Calculated properties

Calculations on a neutral O vacancy defect (Vac(O)) in As₂O₇Zr [P2₁/c] (μ_O at the O-rich limit) with r²SCAN yield an energy of formation of 2.29 eV.

Calculations on a neutral Se vacancy defect (Vac(Se)) in AgNbSe₃ [Cmcm] (μ_Se at the Se-rich limit) with r2SCAN+rVV10 yield an energy of formation of 1.60 eV.

Calculations on a neutral O vacancy defect (Vac(O)) in Bi₂MnO₆ [P312] (μ_O at the O-rich limit) with r²SCAN yield an energy of formation of 1.64 eV.

With r²SCAN, we obtain for a neutral Cd vacancy defect (Vac(Cd)) in CdHfO₄Rb₂ [P2/m] (μ_Cd at the Cd-rich limit) an energy of formation of 4.57 eV.

Calculations on a neutral Se vacancy in sulvanite-type Cu3TaSe4 [P-43m] (Se-rich) with r²SCAN yield an energy of formation of 4.03 eV.

Calculations on a neutral O vacancy in Ba2CoNbO6 [I4/mmm] (O-rich) with r²SCAN yield an energy of formation of 2.62 eV.

Calculations on a neutral Cd vacancy defect (Vac(Cd)) in AlBCdSe₄ [I4̄] (μ_Cd at the Cd-rich limit) with r2SCAN+rVV10 yield an energy of formation of 3.48 eV.

Calculations on a neutral O vacancy in Ra2FeNbO6 [R-3m] (O-rich) with r²SCAN yield an energy of formation of 3.77 eV.

With r²SCAN, we obtain for a neutral O vacancy in Sb2O5 [C2/c] (O-rich) an energy of formation of 2.54 eV.

Calculations on a neutral O vacancy defect (Vac(O)) in LiMoO₂ [C2/m] (μ_O at the O-rich limit) with r2SCAN+U yield an energy of formation of 5.01 eV.

With r²SCAN, we obtain for a neutral Si vacancy in Na2Si2O5 [P21/c] (Si-rich) an energy of formation of 13.49 eV.

With r²SCAN, we obtain for a neutral Si vacancy in Be2SiO4 [P21/c] (Si-rich) an energy of formation of 14.40 eV.

With r²SCAN, we obtain for a neutral O vacancy defect (Vac(O)) in CuLaO₃ [R3̄c] (μ_O at the O-rich limit) an energy of formation of 1.49 eV.

Calculations on a neutral Cd vacancy defect (Vac(Cd)) in CdCsLaS₃ [Cmcm] (μ_Cd at the Cd-rich limit) with r2SCAN+rVV10 yield an energy of formation of 2.91 eV.

With r²SCAN, we obtain for a neutral Si vacancy defect (Vac(Si)) in HP1-S₂Si (μ_Si at the Si-rich limit) an energy of formation of 4.44 eV.

Calculations on a neutral O vacancy defect (Va(O)) in MnO₇V₂ [C2] (μ_O at the O-rich limit) with r2SCAN+U yield an energy of formation of 2.27 eV.

Calculations on a neutral O vacancy in Ba2CuFeO5 [Pmmm] (O-rich) with r2SCAN+U yield an energy of formation of 1.10 eV.

Calculations on a neutral O vacancy defect (Vac(O)) in CuNiO₃ [R3̄] (μ_O at the O-rich limit) with r²SCAN yield an energy of formation of 1.65 eV.

Calculations on a neutral N vacancy defect (Vac(N)) in hexagonal NTa₂ [P3̄1m] (μ_N at the N-rich limit) with r²SCAN yield an energy of formation of 3.43 eV.

Calculations on a neutral O vacancy defect (Vac(O)) in Bi₂CaKO₆ [Pmc2₁] (μ_O at the O-rich limit) with GGA-PBEsol yield an energy of formation of 0.81 eV.

With r²SCAN, we obtain for a neutral Si vacancy in LiBeSi3N5 [P21] (Si-rich) an energy of formation of 9.53 eV.

Calculations on a neutral N vacancy defect (Vac(N)) in Be₄LaN₄Na [I422] (μ_N at the N-rich limit) with r²SCAN yield an energy of formation of 4.75 eV.

Calculations on a neutral O vacancy defect (Vac(O)) in Ba₂FeO₆Y [Fm3̄m] (μ_O at the O-rich limit) with r²SCAN yield an energy of formation of 2.20 eV.

Calculations on a neutral O vacancy defect (Vac(O)) in O₆SnTe₂ [P3̄] (μ_O at the O-rich limit) with r²SCAN yield an energy of formation of 2.60 eV.